First-principles data

formula; symmetry; system; theory; work function φ [eV]; experiment
Fe5AlSi4; P4/mmm; (112) surface, no spin; DFT-PBEsol; 4.86; -
Al₃TaZr₄; #140; (310) surface plane; DFT-r2SCAN; 3.94; -
Zn₂PdBa₃; #12; (100) surface plane; DFT-r2SCAN; 2.28; -
Cu₃Pt₄Sb; #139; (001) surface plane; DFT-r2SCAN; 4.45; -
dizirconium silicide; #140; (332) surface plane; DFT-r2SCAN; 3.91; -
La₅As₄Se; #71; (010) surface plane; r2SCAN+rVV10; 3.08; -
VTi₆O₁₂; #148; (213̄1) surface plane; DFT-r2SCAN; 3.94; -
SrAuIn2; Cmcm; (112) surface; DFT-r2SCAN; 3.49; -
MoZrN; #129; (110) surface plane; DFT (LDA); 3.96; -
C15 Pt₂Ca; #227; (311) surface plane; DFT-r2SCAN; 3.72; -
InTi3N2; P63/mmc; (10-10) surface; DFT-r2SCAN; 3.55; -
Lu2In; P63/mmc; (10-10) surface; DFT-r2SCAN; 3.61; -
ZnCo₂Hf₂; #71; (101) surface plane; DFT-r2SCAN; 3.55; -
Tc₂WSi; #225; (221) surface plane; DFT-r2SCAN; 4.42; -
Ni2Si; I4/mmm; (310) surface, no spin; DFT-r2SCAN; 4.85; Ni2Si (Pnma): work function = 4.94 eV
In₄LaBa₃; #123; (110) surface plane; DFT-PBEsol; 3.02; -
Zr₂NiS₄; #12; (201̄) surface plane; DFT-r2SCAN; 4.95; -
BiAg₃Te₄; #12; (001) surface plane; r2SCAN+rVV10; 4.34; -
WRu3; P63/mmc; (20-21) surface; DFT-r2SCAN; 4.83; -
Ti₂Si; #140; (101) surface plane; DFT-r2SCAN; 3.57; -
InTlHo; #65; (110) surface plane; DFT-r2SCAN; 3.99; -
Zr2Sn; I4/mcm; (112) surface; r2SCAN+rVV10; 3.79; -
Ba₃Ge₅; #63; (110) surface plane; DFT-r2SCAN; 2.68; -
HfPdGa2; Pnma; (010) surface; DFT-r2SCAN; 4.44; -